Simulation summary

HSE06 predicts that a Na_Ru center in B3 Ru2 [#194] (1 in 16) has a substitution energy of 5.69 eV.
HSE06 gives an O_P center (site 2 of 2) in Au1 P5 Sr8 [#82] (1 in 10) (remark: doubtful: it includes the strain energy of another functional's geometry) a substitution energy of -1.40 eV.
PET-MAD-S 1.6 (machine-learned potential) gives a Cu_Hf center in dihafnium sulfide [#194] (1 in 16) a substitution energy of 1.77 eV.
SCAN predicts that a Li_Na center in Al1 Na1 O6 Pb2 [#146] (1 in 4) (remark: doubtful: it includes the strain energy of another functional's geometry) has a substitution energy of -0.51 eV.